At the optB88-vdW on rev-vdW-DF2 geometries level, an ordered monolayer of the silanetriol C10H7F17O3Si (O-H* + R-Si(OH)3 → O-Si(OH)2R* + H2O, R = 1H,1H,2H,2H-perfluorodecyl) on hydroxylated monoclinic HfO2(-111), with 2.3 terminal OH and 2.3 bridging OH per nm² (2.29 molecules per nm², 1 per cell) (remark: not checked against measurements; the silanes aren't cross-linked; protons moved, so the layer isn't quite the equation's product; includes a rearrangement of the surface) shows a reaction energy per molecule (from the uncoated surface and the gas, negative if favourable) of -2.59 eV.
According to TASK on r²SCAN+rVV10 geometries, 2H-WSe2 (P63/mmc) with Br on 2.08% of the Se sites (6.7×10²⁰ cm⁻³) (bulk layered crystal, periodic array of neutral dopants, at the undoped r2SCAN+rVV10 lattice, no spin-orbit coupling) (remark: the same calculation in HSE06 missed its lab check) has a calculated change in the band gap (undoped host with as many electrons in jellium) of -0.006 eV.